Cu(111) (clean surface), reaction [C6H6N]* + CoCp2 → C5H5* + [C6H6N]Co(C5H5) (CoCp2 = bis(cyclopentadienyl)cobalt) at a full inhibitor layer of aniline (bound by aniline → C6H6N* + ½ H2; 5.4 per nm²), less one molecule per cell,, 1.48 nm² cell by optB88-vdW//r²SCAN+rVV10 (remark: not checked against measurements; a lower path may exist; an inhibitor lifts off the surface, over an unknown barrier; from a constrained structure, not a true saddle) => energy of the transition state with respect to the separated reactants 3.35 eV, E_a from the adsorbed state 4.30 eV
TiN(111) with a full O layer on the sites of the next N layer and one third of the O terminated by H, versus amorphous SiO2 (4.1 OH/nm²), initial uptake of HfCl4 after the inhibitor (dimethylamino)trimethylsilane (100 Pa; a layer with a one-molecule gap in each cell wherever it stays), precursor at 10 Pa by transition-state theory on optB88-vdW//r²SCAN+rVV10 (no better than guessing on published processes) (remark: r2SCAN+rVV10 missed its lab check on sticking probabilities; first steps on ideal surfaces, not a film's selectivity; one patch of a glass that a learned potential made; the slab has a lower form; this approach missed its lab check on selectivity; uptake on SiO2 may be too high; uptake on oxidised TiN is rough) => log₁₀ of the uptake-rate ratio of oxidized TiN to SiO2 at 150 °C 0.4, log₁₀ of the uptake-rate ratio of oxidized TiN to SiO2 at 250 °C 1.0
CH3CH(C)OH/Co(0001) by r²SCAN+rVV10//rev-vdW-DF2 (remark: the same calculation in rev-vdW-DF2 missed its lab check) => E_f [CH4(g)/H2O(g)/H2(g) reference] 3.26 eV
gas-phase dissociation ZnMe(OSiMe3) → Zn(OSiMe3) + CH3 by ωB97M-V//ωB97X-D3(BJ) (remark: not checked against measurements) => 0 K bond dissociation energy 3.31 eV
the sublimation HfCl4(s) → HfCl4(g), chain structure, space group P2/c, 2 formula units per primitive cell by rev-vdW-DF2 (remark: this method missed its lab check on differences between like compounds; this functional's sublimation energies depend on the pseudopotentials) => static sublimation energy without vibrational contributions 101.2 kJ mol⁻¹, ΔH_subl at T = 298 K 96.4 kJ mol⁻¹
gas-phase dissociative electron attachment e⁻ + La(iPrCp)3 → La(iPrCp)2⁻ + iPrCp by PBE0-D3(BJ)//ωB97X-D3(BJ) (remark: not checked against measurements; a ground state's spin is unsure) => thermodynamic threshold (T = 0 K) 3.68 eV
Al2O3(0001) (α phase, clean surface), surface O atom (bonded to 5 Al; 2.2 Å below the adsorbate-free surface's top heavy atom) beside reacted ZnEt2 (split into C2H5Zn (on O) and C2H5 (on Al)), coverage 0.73 per nm² by r²SCAN on r²SCAN+rVV10 geometries (remark: other products may be lower) => atoms-in-molecules (AIM) charge on O in the ground state -1.70 e, final-state partial charge on O from Bader analysis, including the charge of the core hole -0.99 e
amorphous 10:1:1 indium-gallium-zinc oxide, O atom (bonded to 2 In and 1 Ga at 1.85 to 2.18 Å), defect-free, quenched sample 2 by LAK on r²SCAN geometries (remark: such values missed their lab check; a learned potential made the glass) => ¹⁷O quadrupole coupling C_Q (eQV_zz/h) 2.44 MHz
amorphous InGaZnO4 bearing 6.9 OH groups per square nanometer, surface In atom (bonded to 4 O, and to 2 F of the adsorbate; 1.3 Å below the adsorbate-free surface's top heavy atom) beside intact adsorbed MoF6, coverage 0.86 per nm² by HSE06 ΔSCF on r²SCAN+rVV10 geometries (remark: its lab check passed, but had no case like this; one small patch, and a learned potential made the glass; the surface is metastable, as it has a lower form; at best metastable, as a reacted form is lower; a bond of the surface opens) => In 3d5/2 binding energy shift relative to the substrate peak 0.79 eV
clean wurtzite ZnO(10-10) surface, reaction MoO2Cl2 → MoO2Cl* + Cl* (dissociative adsorption), 1.34 nm² cell by rev-vdW-DF2//r²SCAN+rVV10 (remark: not checked against measurements) => E_ads before reaction (negative = bound) -2.00 eV, reaction energy relative to the separated reactants -2.64 eV
amorphous In-Ga-Zn oxide (In:Ga:Zn = 1:2:1), Ga atom (bonded to 5 O; 3.82 Å from the defect) at interstitial H (charge -1; as H on metal; nearest metals Zn at 1.6 Å, In at 2.2 Å, Ga at 2.2 Å, Ga at 3.3 Å and Zn at 3.6 Å) by r2SCAN meta-GGA (remark: such values missed their lab check; a learned potential made the glass; usually not the lowest form at this charge; includes a lasting rearrangement of the glass; the sign means little, as η is near 1) => ⁷¹Ga NMR quadrupolar coupling parameter C_Q -21.2 MHz, η (EFG) 0.97
gas-phase reaction InBr3(NMe3) → InBr3 + NMe3 by a collision-limit estimate on ωB97M-V//PBE0-D3(BJ) (remark: not checked against measurements) => common logarithm of an upper bound on the high-pressure-limit rate constant in s⁻¹ at 200 °C 3.0, common logarithm of an upper bound on the high-pressure-limit rate constant in s⁻¹ at 300 °C 5.8, common logarithm of an upper bound on the high-pressure-limit rate constant in s⁻¹ at 400 °C 7.7
amorphous ternary oxide containing indium and gallium in a mole ratio of 3 to 1, O atom (bonded to 4 In at 2.18 to 2.34 Å), defect-free, quenched sample 1 by r²SCAN with semicore states (remark: such values missed their lab check; a learned potential made the glass) => ¹⁷O quadrupole coupling C_Q (eQV_zz/h) 2.59 MHz
hydroxylated α-cristobalite SiO2(101) (single silanols, 4.9 OH/nm²), O atom (in C8H21HfN2O2; bonded to C and Hf) of the adsorbed product of the step O-Hf(NEtMe)3* + glycol → O-Hf(NEtMe)2(OCH2CH2OH)* + HNEtMe (earlier: Hf(NEtMe)4 binds at O-H and loses NEtMe as HNEtMe), coverage 0.61 per nm² by PBEsol ΔSCF on r²SCAN+rVV10 geometries (remark: not checked against measurements; the product may have lower forms) => core-level O 1s binding-energy shift (relative to O bonded to H and C in gaseous glycol, the mean over its unlike such atoms) -1.90 eV
RhSi (space group Pnma), (111) surface, outer planes as cut: Si/Rh/Rh/Si at depths of 0.0/0.8/1.1/1.9 Å, axes: 5.6 × 3.1 × 6.4 Å by optB88-vdW//rev-vdW-DF2 (remark: not checked against measurements; the surface reconstructs far from this termination) => surface energy σ 2.10 J/m2
gaseous RuI3⁻, anion of: ruthenium triiodide by ωB97M-V//ωB97X-D3(BJ) => ground-state spin multiplicity (2S + 1) 5